Q: What does transition-state theory on r2SCAN+rVV10 give for tricarbonyl(trimethylenemethane)ruthenium adsorbed on a full inhibitor layer of ethanol (bound by EtOH → C2H5O* + ½ H2; 6.7 per nm²) on bare TiN(100) surface (lateral cell area 1.78 nm², under 10 Pa of gas) (remark: not checked against measurements; its electronic state is in doubt; with estimated vibrations)?
A: The log10 of the equilibrium fractional coverage by the intact molecule, ignoring reactions (250 °C) is -10.5.

Task: estimate the transition-state theory on optB88-vdW//r2SCAN+rVV10 result for HfCl4 adsorbed on a full inhibitor layer of aniline (bound by aniline → C6H6N* + H*; 1.4 per nm²), less one molecule per cell, on dried amorphous SiO2, with strained, exposed Si and 1.4 free OH per nm² (1.45 nm² cell, gas at 10 Pa) (remark: not checked against measurements; one patch of a glass that a learned potential made; the slab has a lower form; with estimated vibrations).
Answer: log10 of the equilibrium fractional coverage by the intact molecule, ignoring reactions (250 °C) -1.0

Q: What does transition-state theory on optB88-vdW//r2SCAN+rVV10 give for MoO2Cl2 adsorbed on a full inhibitor layer of butylphosphonic acid (bound by BuPO3H2 + OH* → PC4H10O3* + H2O; 5.4 per nm²) on amorphous Al2O3 with 7.2 OH per nm² (1.11 nm² cell, gas at 10 Pa) (remark: not checked against measurements; one patch of a glass that a learned potential made; the reference layer relaxed to a lower form; the slab has a lower form; with estimated vibrations)?
A: The log10 of the equilibrium fractional coverage by the intact molecule, ignoring reactions (400 °C) is -9.2.

Q: What does transition-state theory on r2SCAN+rVV10 give for Mo(CO)6 adsorbed on a full inhibitor layer of hexanethiol (bound by HexSH → C6H13* + S* + ½ H2; 2.6 per nm²) on bare Mo(110) surface (lateral cell area 1.54 nm², under 10 Pa of gas) (remark: not checked against measurements; with estimated vibrations)?
A: The log10 of the equilibrium fractional coverage by the intact molecule, ignoring reactions (250 °C) is -7.4.

Task: estimate the transition-state theory on r2SCAN+rVV10 result for Hf(NO3)4 adsorbed on a full inhibitor layer of aniline (bound by aniline → C6H6N* + ½ H2; 2.0 per nm²), less one molecule per cell, on bare W(110) surface (lateral cell area 1.48 nm², under 10 Pa of gas) (remark: not checked against measurements; the adsorbed precursor is ionized, so this holds only at about one per cell; with estimated vibrations).
Answer: log10 of the equilibrium fractional coverage by the intact molecule, ignoring reactions (250 °C) -6.4

Task: estimate the transition-state theory on optB88-vdW//r2SCAN+rVV10 result for tricarbonyl(trimethylenemethane)ruthenium adsorbed on a full inhibitor layer of methanesulfonic acid (bound by MeSO3H → CH3SO3* + ½ H2; 5.7 per nm²), less one molecule per cell, on bare Ru(0001) surface (lateral cell area 1.57 nm², under 10 Pa of gas) (remark: not checked against measurements; with estimated vibrations).
Answer: log10 of the equilibrium fractional coverage by the intact molecule, ignoring reactions (250 °C) -6.9

Task: estimate the transition-state theory on ωB97M-V//r2SCAN+rVV10 result for HfI4 adsorbed on a full inhibitor layer of butanethiol (bound by BuSH + OH* → C4H9S* + H2O; 3.3 per nm²), less one molecule per cell, on amorphous HfO₂ film surface with an areal OH density of 6.7/nm² (lateral cell area 1.19 nm², under 10 Pa of gas) (remark: not checked against measurements; one patch of a glass that a learned potential made; with estimated vibrations).
Answer: log10 of the equilibrium fractional coverage by the intact molecule, ignoring reactions (250 °C) 0.0

Task: estimate the transition-state theory on optB88-vdW//r2SCAN+rVV10 result for (tert-butyl)phosphine adsorbed on non-crystalline Si₃N₄ with 4.3 surface NH₂ and 4.3 surface NH per square nanometer (lateral cell area 1.16 nm², under 10 Pa of gas) (remark: not checked against measurements; one patch of a glass that a learned potential made; the slab has a lower form).
Answer: log10 of the equilibrium fractional coverage by the intact molecule, ignoring reactions (250 °C) -6.8